silicon boron oxynitride glass (B/(Si+B) = 0.08, N/(N+O) = 0.18); r2SCAN with HSE06's shift (remark: a learned potential made the glass); calculated Tauc band gap: 5.42 eV; refractive index at a wavelength of 633 nm: 1.561
silicon-carbon-hydrogen glass (31 at.% Si, 37 at.% C and 32 at.% H, ρ = 2.100 g/cm³); r2SCAN with HSE06's shift (remark: a learned potential made the glass; this method failed a lab check: refractive index); refractive index at a wavelength of 633 nm: 2.162
Ge0.4Te0.05Se0.55 glass; r2SCAN with HSE06's shift (remark: a learned potential made the glass); refractive index at a wavelength of 1550 nm: 2.879
silicon yttrium oxynitride glass (Y/(Si+Y) = 0.05, N/(N+O) = 0.62); r2SCAN+rVV10 (remark: a learned potential made the glass); mass density: 3.018 g/cm³; modulus of elasticity in tension: 181 GPa; mean number of nearest neighbours around a cation: 4.12; average bond length: 1.759 Å; formation energy: -1.73 eV/atom
Si0.15S0.85 glass; a learned potential; mass density: 1.786 g/cm³; number of atoms per unit volume: 34.19 atoms/nm³; mean coordination number: 2.305
Hf0.79Al0.21O1.9 glass; DFT (r2SCAN) (remark: a learned potential made the glass); ε(0): 16.1
Ge0.25Te0.55Se0.2 glass; DFT (r2SCAN) (remark: a learned potential made the glass); ε(0): 19.0
Al0.35Mg0.29Ta0.24Si0.12O1.66 glass; hybrid DFT (HSE06) (remark: a learned potential made the glass); calculated gap with tail states: 5.15 eV
Ge0.16Sb0.45Se0.21S0.18 glass; r2SCAN with HSE06's shift (remark: a learned potential made the glass; this method failed a lab check: Tauc gap, between like materials); calculated Tauc band gap: 0.492 eV
glassy Co0.7Fe0.15B0.15; DFT (r2SCAN) (remark: a learned potential made the glass); mass density: 8.282 g/cm³; mean coordination number: 12.2; average bond length: 2.443 Å; formation energy: 0.0538 eV/atom
Ge0.1Sb0.3Te0.24Se0.36 glass; r2SCAN with HSE06's shift (remark: a learned potential made the glass; this method failed a lab check: Tauc gap, between like materials); calculated Tauc band gap: 0.984 eV
Ta0.57Ti0.28W0.15O2.43 glass; r2SCAN with HSE06's shift (remark: a learned potential made the glass); calculated Tauc band gap: 4.25 eV; refractive index at a wavelength of 633 nm: 2.127
amorphous Bi50Nb50 oxide; r2SCAN+rVV10 (remark: a learned potential made the glass); mass density: 6.528 g/cm³; modulus of elasticity in tension: 55.9 GPa; mean number of nearest neighbours around a cation: 5.71; average bond length: 2.152 Å; formation energy: -2.25 eV/atom
In0.2As0.12Te0.68 glass; r2SCAN with HSE06's shift (remark: a learned potential made the glass); refractive index at a wavelength of 1550 nm: 4.104
Si0.38Y0.37B0.25O1.69 glass; r2SCAN with HSE06's shift (remark: a learned potential made the glass); calculated Tauc band gap: 6.60 eV; refractive index at a wavelength of 633 nm: 1.694
Zn0.5Ga0.26Ge0.24O1.37 glass; DFT (r2SCAN) (remark: a learned potential made the glass); ε(0): 11.1
Si0.72B0.22Ca0.06O1.83 glass; r2SCAN with HSE06's shift (remark: a learned potential made the glass); calculated Tauc band gap: 7.51 eV; refractive index at a wavelength of 633 nm: 1.474
As0.23S0.77 glass; r2SCAN+rVV10 (remark: a learned potential made the glass); mass density: 2.613 g/cm³; modulus of elasticity in tension: 12.3 GPa; mean coordination number: 2.23; average bond length: 2.196 Å; formation energy: 0.00620 eV/atom
Pb0.5Bi0.4Ba0.1O1.2 glass; r2SCAN+rVV10 (remark: a learned potential made the glass); mass density: 7.870 g/cm³; modulus of elasticity in tension: 31.1 GPa; mean number of nearest neighbours around a cation: 4.34; average bond length: 2.336 Å; formation energy: -1.38 eV/atom
S-Te-Ge-Se glass (30 at.% Te, 20 at.% Ge and 20 at.% Se, balance S); DFT (r2SCAN) (remark: a learned potential made the glass); ε(0): 13.3
As0.15Sb0.35Te0.5 glass; r2SCAN with HSE06's shift (remark: a learned potential made the glass); refractive index at a wavelength of 1550 nm: 4.949
Al0.35La0.31Ta0.2Si0.14O1.77 glass; a learned potential; mass density: 5.225 g/cm³; number of atoms per unit volume: 72.04 atoms/nm³; mean cation co-ordination number: 5.544
amorphous Ti58Nb33Zr9 oxide; r2SCAN with HSE06's shift (remark: a learned potential made the glass); calculated Tauc band gap: 4.13 eV; refractive index at a wavelength of 633 nm: 2.346
Zr0.5Hf0.3La0.2O1.9 glass; DFT (r2SCAN) (remark: a learned potential made the glass); ε(0): 25.0